Compound & Symmetry & System & Functional & Remark & Result \\
\hline
ordered In$_{0.75}$Ga$_{0.25}$Te & Cmmm, no. 65 & neutral In monovacancy (V$_\text{In}$) (site 1 of 2), pure-element reservoirs, 32-atom supercell & MACE-MPA-0 (machine-learned potential) & - & E$_{f}$ 0.42 eV \\
CoFe$_{2}$Ge & P4/mmm, no. 123 & neutral Co monovacancy (V$_\text{Co}$), simulation box of 32 atoms & GGA-PBEsol & - & average nearest-neighbor outward relaxation at the defect site -0.020 Å; largest displacement of a host atom 0.042 Å \\
(001) GaLa$_{2}$N$_{3}$ surface & C2/c, no. 15 & film thickness 11.9 Å & HSE & - & theoretical E$_{g}$ 2.57 eV \\
Bi$_{3}$Y$_{4}$ & I-43d, no. 220 & neutral Y self-interstitial (Y$_\text{i}$), simulation box of 28 atoms & mBEEF & - & density of electronic states g(E) within roughly 0.4 eV on either side of the Fermi level 0.879 states/eV per atom \\
(11-20) ordered Hg$_{0.5}$Zn$_{0.5}$Se$_{0.5}$Te$_{0.5}$ surface & P3m1, no. 156 & film thickness 4.3 Å & HISS & - & theoretical E$_{g}$ 2.97 eV \\
AlNb$_{4}$B & P4/mcc, no. 124 & - & GGA-PBEsol & - & V/N 15.2 Å^3/atom \\
Fe$_{3}$Ta$_{2}$Ti & P4/mmm, no. 123 & neutral Ti monovacancy (V$_\text{Ti}$), simulation box of 24 atoms & PBEsol+DMFT & - & largest long-lived d-shell local moment in the paramagnetic state 0.737 μ_B; instantaneous d-shell moment (maximum over sites) 1.822 μ_B \\
LaMoN2 & P4/mmm & - & r²SCAN & - & density of electronic states g(E) within roughly 0.4 eV on either side of the Fermi level 0.330 states/eV per atom; modulus of rigidity (Hill average) 119.3 GPa; VRH-averaged elastic modulus E 296.3 GPa; C$_{11}$ 522.3 GPa; C$_{12}$ 158.7 GPa; C$_{13}$ 84.05 GPa \\
PbLiRbCl$_{6}$ & P312, no. 149 & - & r²SCAN & - & E$_{form}$ -1.45 eV atom⁻¹ \\
BaAuSbTe3 & P21/m & As substituting for Te (next to 1 Au and 2 Sb), 1 in 12 & GGA-PBEsol & - & theoretical maximum bandgap in the neighbourhood of the Fermi energy 0.378 eV; theoretical E$_{gap}$ (HOMO-LUMO) 0.000 eV \\
(110) SnGe$_{2}$ surface & Imma, no. 74 & H-terminated 9.9 Å slab & HSE & doubtful: it includes the strain energy of another functional's geometry & excess energy per unit surface area vs. the bulk and free H$_{2}$ molecules 0.330 J/m^2 \\
Ba$_{3}$Si$_{2}$As$_{4}$ & C2/c, no. 15 & - & GGA-PBEsol & - & E$_{form}$ -0.83 eV atom⁻¹ \\
Zn$_{2}$Cd$_{4}$Se$_{5}$Te & Cm, no. 8 & neutral H interstitial defect (H$_\text{i}$), pure-element reservoirs, 36-atom supercell & r²SCAN & - & E$_{f}$ 2.28 eV \\
(10-10) PdHfSi surface & P-62m, no. 189 & film thickness 13.2 Å & r2SCAN+rVV10+SOC & - & vacuum work function 4.32 eV \\
(100) Ta$_{3}$As surface & I-4, no. 82 & film thickness 12.9 Å & r²SCAN & - & vacuum work function 3.67 eV \\
(010) In$_{5}$Ag surface & Cmmm, no. 65 & film thickness 6.5 Å & r²SCAN & doubtful & vacuum work function 4.30 eV \\